First-principles data

monoclinic ordered Sn$_{0.25}$Ge$_{0.75}$S [Pm, no. 6]
functional: PBEsol
lattice constant a: 3.906 Å
lattice constant b: 7.700 Å
lattice constant c: 5.511 Å
density: 4.659 g/cm³
mean distance to the nearest neighbour: 2.555 Å
β of the conventional cell: 91.62 °

tetragonal Cs$_{2}$CdPbBr$_{6}$ [P4/mmm, no. 123], superlattice with a 1 + 1 repeat
functional: PBEsol+D3
volume: 35.5 Å³/atom

rhombohedral ordered InAl$_{0.5}$Ga$_{0.5}$O$_{3}$ [R3, no. 146], superlattice with a 1 + 1 repeat
functional: PBE
static dielectric constant: 14.9

PbTl$_{2}$GeTe$_{2}$, free-standing 2D crystal, parallel bilayer, Te-on-Tl stacking
functional: PBE+D3(BJ)
work function: 4.98 eV

C, free-standing 2D crystal
functional: r²SCAN+rVV10
remark: doubtful
work function: 4.28 eV

WSTe, free-standing 2D crystal
functional: r²SCAN
remark: doubtful
ionization energy: 4.42 eV

tetragonal PtPdSi [I$\bar{4}$m2, no. 119]
functional: PBEsol
volume: 15.2 Å³/atom

W3Mo [P42/mmc]
functional: r²SCAN
density of states within about 0.4 eV of the Fermi level: 0.471 states/eV per atom

monoclinic ordered W$_{0.5}$Mo$_{0.5}$PAs [Cm, no. 8]
functional: PBEsol
density of states within about 0.4 eV of the Fermi level: 0.228 states/eV per atom

VS$_{2}$, free-standing 2D crystal, untwisted bilayer, S over a subsurface S site of the other layer
functional: LDA
work function: 5.78 eV

trigonal VSe$_{2}$ [P$\bar{3}$m1, no. 164]
functional: PBE+D3(BJ)
remark: not the ground state
density of states within about 0.4 eV of the Fermi level: 0.637 states/eV per atom
spin polarisation near the Fermi level: 3.18 %
largest spin moment on one atom: 0.445 μB

NbTiGe2 [Pmmm]
functional: PBE
density of states within about 0.4 eV of the Fermi level: 0.578 states/eV per atom